crystal, symmetry, system, method, remark, result
MnNiS2, R-3m, -, DFT-PBEsol, doubtful, magnetocrystalline anisotropy (positive for an easy axis) -0.043 meV/atom; magnetocrystalline anisotropy per volume (positive for an easy axis) -0.478 MJ/m³
In2Ga2NSb3, R-3m, -, optPBE-vdW, -, energy of formation 0.22 eV per atom
NbWMo2, Fm-3m, -, MACE-MPA-0 (machine-learned potential), -, energy of formation -0.10 eV per atom
Ga3Al4P6As, R3m, -, DFT-r2SCAN, -, volume 20.7 Å³ per atom
Cs3RbO2, P-4m2, -, SCAN+rVV10, -, hole mass (harmonic mean over directions) 2.404 m_e
FeGa5, I4/mcm, -, DFT-r2SCAN, -, lattice constant a 6.346 Å; lattice constant c 9.513 Å; density 7.012 g/cm³; mean distance to the nearest neighbour 2.528 Å
AgCuCdSiTe4, I-4, -, DFT-r2SCAN, -, volume 29.7 Å³ per atom
Hf2C, P-3m1, -, DFT-r2SCAN, -, volume 16.5 Å³ per atom
CsBaAs, P-62m, -, DFT-PBEsol, -, lowest optical phonon at the zone centre (negative if imaginary) -50.01 cm⁻¹
SrLi2SiTe4, I222, -, DFT-PBEsol, without LO-TO splitting, top optical phonon 352 cm⁻¹
Be2CuInTe4, I-42m, -, DFT-PBEsol, -, energy of formation -0.25 eV per atom
Co4PdCu, P-6, -, DFT-HSE06, -, net moment 1.37 μB per atom
cesium iodate (CsIO3), R3m, -2.4% (0001) biaxial strain, DFT-PBEsol, doubtful: two programs disagree under PBEsol, mean electron mass 0.45 electron masses
Hf3ZnO, Cmcm, lattice fixed to that of Hf3NiO, HISS, -, density of states within about 0.2 eV of the Fermi level 0.357 states/eV per atom
Pd2NiSn4, R-3m, +3% [1-100] uniaxial strain, DFT-r2SCAN, -, volume 20.4 Å³ per atom
tin dioxide (SnO2), P21/c, -, DFT-PBEsol, doubtful, hole mass (harmonic mean over directions) 3.345 m_e
Sn4Ge3Si3, Imm2, -, DFT (LDA), -, volume 25.2 Å³ per atom
Cs2Cu2HfSe4, P2, "50% unlike-species pairs, C222 ordering", DFT-PBEsol, doubtful: it relaxed to a cell whose proportions differ from the given one's by over 8%, volume 27.1 Å³ per atom
Lu3Zn4Si2, P-62m, -, DFT-r2SCAN, -, density 8.811 g/cm³; mean distance to the nearest neighbour 2.662 Å; lattice constant a 6.613 Å; lattice constant c 4.193 Å; mean distance from the Lu site to its 15 nearest neighbours 3.129 Å
C5H10N10O2, P-1, -, rVV10, doubtful: the cell isn't fully relaxed, hole mass (harmonic mean over directions) 4.620 m_e
Sr3Sc2ZrO9, P-3m1, -, DFT-PBEsol, -, energy of formation -3.00 eV per atom
Mn4Fe2GaSn, Pmmm, -, vdW-DF-cx, -, net moment 1.45 μB per atom
Ti4Si3Ge, P2/m, -, PET-OMAD-S (machine-learned potential), -, shear modulus (Hill average) 46.67 GPa; Young's modulus (Hill average) 124.8 GPa; Poisson's ratio (Hill average) 0.337; longitudinal speed of sound in a polycrystal 6.158 km/s; transverse speed of sound in a polycrystal 3.055 km/s; elastic Debye temperature 419.0 K
Nb3RhCo4Ir4, P2/m, -, DFT-HSE06, -, calculated band gap 0.00 eV